- polar o-phase HfO₂ (Pca2_1) doped with Sc on 6.25% of cation sites, with 1.56% of the O sites vacant for charge compensation and a further 3.12% vacant uncompensated, stress-free, one quasi-random Hf30Sc2O61 cell: DFT-LDA (remark: not checked against measurements) unit-cell parameter a 5.173 Å, b-axis lattice parameter 4.971 Å, cell parameter c 4.992 Å
- scission of surface-bound CH₃C(CH)NC into surface-bound CH₃CCH and CN on the Co/Si termination of CoSi(100): r2SCAN+rVV10//rev-vdW-DF2 (remark: the same calculation in rev-vdW-DF2 missed its lab check; the slab's lower magnetic state isn't used) forward activation barrier from the adsorbed reactant 0.94 eV
- trigonal tellurium (P3₁21), substitutional germanium atom (GeTe): r2SCAN+rVV10 dNN(Ge–Te) at q = -2 2.76 Å, displacement of Ge from the lattice site in charge state -2 0.15 Å
- amorphous silicon oxycarbide with 9% C and no H (modelled as Si42C10O64), reaction Si-C + HF → Si-F + H-C of one molecule with one Si-C bond, at one 1.89 Å bond picked as typical, with the attacked Si bonded to 3 O and 1 C, and the leaving C to 4 Si at angles of 107°, 114° and 117° to the bond: r2SCAN+rVV10 (remark: barely checked against measurements; the glass is a bond-switching model; probably about 0.2 eV too low, to judge by coupled cluster on molecules) ΔE‡ (relative to the separated gas molecule and glass) 1.87 eV, ETS − E(lowest state of the molecule beside the bond) 2.32 eV
- c-elemental silicon, substitutional silver atom (AgSi), in its lowest form at each charge: r2SCAN meta-GGA (remark: the spin is unsure) relaxation volume in charge state 0 4.9 Å^3, dE_f/dε for biaxial strain in the (001) plane, tension positive, q = 0 -38 meV/%, formation energy change per unit tensile strain under [110] uniaxial stress, defect charge 0 -18 meV/%
- gas-phase reaction TiEt4 + HF → TiEt3F + C2H6: ωB97M(2)//PBE0-D3(BJ) (remark: not checked against measurements) ΔH_rxn at 298 K -239.5 kJ/mol
- loss of one H atom from adsorbed CH₃CH₂CH₂CH to the Ir(211) surface, leaving CH₃CH₂CH₂C* and H*: r2SCAN+rVV10//rev-vdW-DF2 (remark: not checked against measurements) reaction energy for separately adsorbed reactants and products -0.71 eV
- Ta (Im-3m), r2SCAN structure: r2SCAN + SOC areal ballistic conductance for transport normal to the (001) plane 1.76 ×10¹⁵ S/m², areal ballistic conductance for transport normal to the (110) plane 1.70 ×10¹⁵ S/m², areal ballistic conductance for transport normal to the (111) plane 1.70 ×10¹⁵ S/m²